With GGA-PBEsol, we obtain for the point defect Zr_{Hf} in Hf2 Ir1 Ni3 Si4 (No. 115) (substituted fraction x = 1/8) a density of states within about 0.4 eV of the Fermi level of 0.355 states/eV per atom.

With MS-PBEl, we obtain for the point defect V_{W}× (next to 2 S and 4 Se) in Nb2 S3 Se5 W2 (No. 6) (supercell size: 24 atoms) a density of states within about 0.4 eV of the Fermi level of 0.304 states/eV per atom.

With r2SCAN+rVV10, we obtain for the point defect I_{Te} (site 1 of 2) in Mo3 Nb1 Se6 Te2 (No. 156) (substituted fraction x = 1/8) a density of states within about 0.4 eV of the Fermi level of 0.335 states/eV per atom.

Calculations on Ir4 Rh3 (No. 69) with BEEF-vdW yield a density of states within about 0.4 eV of the Fermi level of 1.116 states/eV per atom.